Computed values

crystal, space group, system, theory, remark, surface energy σ [J/m^2], experiment
SnTiSe4, Imma, "(110) facet, 10.4 Å thin film", r2SCAN, doubtful: it includes the strain energy of another functional's geometry, 0.2, -
TaP, P-6m2, "(11-20) surface, 11.5 Å film", PET-OMAD-S (machine-learned potential), -, 2.6, -
VFeSb, F-43m, "(110) surface, 10.1 Å film", PET-OMat-S (machine-learned potential), -, 1.6, -
SnCu3, P63/mmc, "(0001) facet, 8.6 Å thin film", WC, doubtful: it includes the strain energy of another functional's geometry, 1.4, -
Li2GaAlO4, C2/m, "(010) surface, 7.1 Å film", revPBE+D3(BJ), -, 2.5, -
hexagonal rhodium monoboride, -, "(10-10) facet, 11.6 Å thin film", PBEsol, -, 2.7, -
Si4C3Ge, Cm, "(010) facet, 8.0 Å thin film", revPBE, doubtful: it includes the strain energy of another functional's geometry, 0.8, -
MgZn3O4, Amm2, "(010) surface, 11.9 Å film", PBE, -, 2.5, -
Pb2SSe, R-3m, "(11-20) surface, 8.6 Å film", LAK, doubtful: it includes the strain energy of another functional's geometry, 0.3, -
ilmenite-type ZnSnO3, R-3, "(0001) surface, 19.1 Å film", PBE+D3(BJ), doubtful: it includes the strain energy of another functional's geometry, 0.7, -
In3NPAs, P3m1, "(11-20) surface, 6.1 Å film", MACE-MPA-0 (machine-learned potential), -, 0.4, -
AgCo, P63/mmc, "(10-10) facet, 6.9 Å thin film", PBEsol, -, 1.0, -
nickel trialuminide, R-3m, "(11-20) facet, 8.4 Å thin film", SevenNet-0 (machine-learned potential), -, 1.1, -
GeSi2C2Sn, Cm, "(010) facet, 5.2 Å thin film", PBEsol, -, 1.5, -
gadolinium mononitride, Fm-3m, "(001) facet, 4.9 Å thin film", SevenNet-0 (machine-learned potential), -, 0.7, -
CuPt-ordered GaAlAs2, -, "(11-20) facet, 6.0 Å thin film", RPBE+D3, doubtful: it includes the strain energy of another functional's geometry, 0.9, -
GaIrLi2, F-43m, "(110) facet, 10.5 Å thin film", r2SCAN, doubtful: it includes the strain energy of another functional's geometry, 1.1, -
Mg2PCl, P3m1, "(11-20) facet, 4.0 Å thin film", PET-MAD-S 1.6 (machine-learned potential), -, 0.5, -
C49-titanium disilicide, -, "(001) facet, 7.1 Å thin film", PBE, doubtful: it includes the strain energy of another functional's geometry, 1.6, -
Co3Ir, Cmc21, "(110) facet, 8.7 Å thin film", SevenNet-0 (machine-learned potential), -, 2.3, -
Al2Ga2InSb5, R3m, "(11-20) facet, 4.5 Å thin film", r2SCAN, doubtful: it includes the strain energy of another functional's geometry, 0.5, -
GaScN2, R3m, "(11-20) surface, 6.6 Å film", PBEsol, -, 1.5, -
LuReNiAl, F-43m, "(110) surface, 6.7 Å film", PBE+rVV10L, doubtful: it includes the strain energy of another functional's geometry, 1.7, -
WTaN2, P3m1, "(11-20) facet, 4.5 Å thin film", PBE, doubtful: it includes the strain energy of another functional's geometry, 1.4, -
TaNbN, P4/nmm, "(100) surface, 4.7 Å film", PBEsol, doubtful: it includes the strain energy of another functional's geometry, 2.7, -
MoWTaP3, Amm2, "(010) facet, 8.1 Å thin film", r2SCAN, doubtful: it includes the strain energy of another functional's geometry, 2.6, -
AgRu, P-6m2, "(11-20) surface, 8.1 Å film", PET-OMat-S (machine-learned potential), -, 1.2, -
ReMoS2Te2, Imm2, "(110) facet, 15.0 Å thin film", PET-OMAD-S (machine-learned potential), -, 0.6, -
NbVS4, Cmmm, "(100) facet, 8.2 Å thin film", PBEsol, -, 0.4, -
B2 CdCa, -, "(110) facet, 10.7 Å thin film", PBEsol, -, 0.7, -
dicalcium cuprate, Immm, "(001) facet, 6.0 Å thin film", optB88-vdW, -, 1.1, -
β-cristobalite silicon dioxide, I-42d, "(110) facet, 7.1 Å thin film", PBE, -, 1.9, "SiO2 (amorphous): mean surface energy = 0.259 J/m² (296 K, surface enthalpy, dried precipitated silica gel, heat of solution calorimetry)"